Simulation summary

2H-AlN, native nitrogen interstitial neighboring an yttrium-on-aluminum substitution, charge +1, spin 1, about C1 symmetry, nucleus: Al with 4 N at 1.84 to 1.88 Å, 2.75 Å from the atom with the most spin; DD-PBE0 on HSE06 geometries (remark: the isotropic part lacks core polarization); isotropic ²⁷Al HFCC: 29.2 MHz; ²⁷Al anisotropic hyperfine constant b (A∥ = a + 2b): 5.25 MHz
sapphire (Al2O3), zirconium-on-aluminum substitution neighboring a hafnium-on-aluminum substitution, charge -1, spin 1/2, about C1 symmetry, nucleus: Al with 6 O at 1.82 to 1.99 Å, 3.23 Å from the atom with the most spin; PBEsol on HSE06 geometries (remark: the isotropic part lacks core polarization); isotropic ²⁷Al HFCC: 24.2 MHz; ²⁷Al anisotropic hyperfine constant b (A∥ = a + 2b): 0.49 MHz